First-principles data

Q: What does CHGNet 0.3.0+D3(BJ) (machine-learned potential) give for In3Ga3Sb2P4 (Cm) (+1.6% biaxial strain in the (001) plane, other dimensions held)?
A: The strain energy per atom is 4.823 meV per atom and the mean biaxial stress (tension positive) is 1.804 GPa.

Task: estimate the PBEsol result for Na3TeF (Pm-3m) (+3.6% uniaxial strain along [111], other dimensions held).
Answer: strain energy per atom 4.565 meV per atom and uniaxial stress (+ tensile, − compressive) 1.928 GPa

Task: estimate the Tersoff (force field) result for CSi3 (#12) (+0.75% (001) biaxial strain).
Answer: strain energy per atom 1.179 meV per atom and mean biaxial stress (tension positive) 1.720 GPa

Task: estimate the PBEsol+D3 result for wurtzite zinc oxide (applied [0001]–[1-100] shear of +4.5%).
Answer: strain energy per atom 1.731 meV per atom and shearing stress 1.022 GPa

Task: estimate the PET-OMat-S (machine-learned potential) result for zincblende aluminum phosphide (applied [110]–[001] shear of +4.5%).
Answer: strain energy per atom 8.003 meV per atom and shearing stress 2.733 GPa

Q: What does LDA give for tetradymite-type Sb2SeTe2 (applied [1-100]–[0001] shear of +2.25%)?
A: The strain energy per atom is 1.264 meV per atom and the shearing stress is 0.583 GPa.

Q: What does PBEsol give for Be2SeTe (I-42d) (+2.25% biaxial strain in the (100) plane)?
A: The strain energy per atom is 7.103 meV per atom and the mean biaxial stress (tension positive) is 2.537 GPa.

Q: What does r²SCAN give for ilmenite-type lithium niobate (#148) (applied [1-100]–[11-20] shear of +4.5%)?
A: The strain energy per atom is 4.033 meV per atom and the shearing stress is 2.560 GPa.

Task: estimate the PBEsol result for clausthalite (lead selenide) (+2.4% (110) biaxial strain, out-of-plane dimension fixed).
Answer: strain energy per atom 11.91 meV per atom and mean biaxial stress (tension positive) 2.685 GPa

Task: estimate the PET-OMat-S+D3(BJ) (machine-learned potential) result for HfS4Sn (#156) (under uniaxial strain of +4.5% in the [1-100] direction).
Answer: strain energy per atom 16.74 meV per atom and uniaxial stress (+ tensile, − compressive) 5.190 GPa

Task: estimate the PBEsol result for Ca3Al2As4 (C2/c) (+1.2% biaxial strain in the (010) plane).
Answer: strain energy per atom 2.282 meV per atom and mean biaxial stress (tension positive) 1.250 GPa

Task: estimate the PBEsol result for CaGeO5Zr (#15) (-1.6% (001) biaxial strain).
Answer: strain energy per atom 4.405 meV per atom and mean biaxial stress (tension positive) -3.384 GPa